Calculated properties

[rev-vdW-DF2] bare Cu(111), ordered monolayer of the carboxylic acid C12H24O2 (R-COOH → RCOO* + ½ H2, R = undecyl), 3.64 molecules per nm², 1 per cell (remark: not checked against measurements): SAM formation energy per molecule vs the unfunctionalized surface and gas-phase precursor (negative if exothermic) = -1.43 eV, ΔE_rxn per unit area (vs uncoated surface + gas, negative if exothermic) = -5.2 eV/nm², WF of the uncoated surface = 5.07 eV